PbCuCoCr (F-43m, no. 216) / MACE-MPA-0 (machine-learned potential) / energy of formation 0.47 eV/atom
AlGa2NAs2 (I-4m2, no. 119) / DFT (PBEsol) / energy of formation -0.19 eV/atom
AgVLu (Fmm2, no. 42) / MACE-MPA-0 (machine-learned potential) (remark: doubtful: it relaxed to a cell whose proportions differ from the given one's by over 8%) / energy of formation 0.21 eV/atom
WAs2 (C2/m, no. 12) / PET-OMAD-S (machine-learned potential) / energy of formation -0.11 eV/atom
BaCaHf2O6 (P4/mmm) / DFT (PBE) / energy of formation -3.32 eV/atom
Al2AgCo (P4/mmm, no. 123) / PET-OMat-S (machine-learned potential) / energy of formation -0.33 eV/atom
MoCsF3 (Pm-3m, no. 221) / LAK (remark: doubtful: it includes the strain energy of another functional's geometry) / energy of formation -2.21 eV/atom
chalcopyrite AlCuS2 / PET-MAD-S 1.6 (machine-learned potential) / energy of formation -0.99 eV/atom